- substitutional H at a top-layer Si site of the Si-terminated tetragonal WSi2(112) surface, H sits at the side of the vacancy, whose formation is included: rev-vdW-DF2 vertical offset of H above the highest atoms of the clean substrate 0.22 Å, H displacement from the ideal lattice site 1.30 Å, r(H–nearest W) 1.75 Å, H Bader charge -0.30 e, largest host-lattice atomic displacement u_max 0.30 Å
- transition state for H penetration into the Si-terminated NiSi2(111) surface, 9.8 H/nm² (5/cell), weakest-bound adatom, surface ↔ subsurface (≤ 2.58 Å deep), most stable site of each, rest on the surface: rev-vdW-DF2 vertical offset of H above the highest atoms of the clean substrate -1.29 Å, r(H–nearest Ni) 1.50 Å, r(H–nearest Si) 1.79 Å, distance from H to its nearest H neighbor in the adlayer 2.97 Å, H Bader charge -0.41 e